DFT results

* zinc-blende BeO, temperature: 300, mass of: Be, mass: 24.3: Boltzmann equation in the hybrid HSE06, with Be's mass set to 24.3 κC/(κP + κC) at T = 300 K (phonon BTE, HSE06, mass substitution on one element) 0.00 %, 4ph share of the total scattering rate of heat-carrying phonons at 300 K (HSE06 phonon BTE, mass substitution on one element) 3.0 %, phonon mean free path at 50% cumulative lattice thermal conductivity at 300 K (BTE, HSE06, one element's mass changed) 54.4 nm, HSE06 phonon BTE thermal conductivity in the a direction at 300 K with a modified mass for one atomic species 167.99 W/m·K, b-axis lattice thermal conductivity κ_lat at 300 K with mass substitution on one element (HSE06, phonon BTE) 167.99 W/m·K, c-axis lattice thermal conductivity κl at T = 300 K from Boltzmann transport with the HSE06 hybrid functional and a modified mass for one element 167.99 W/m·K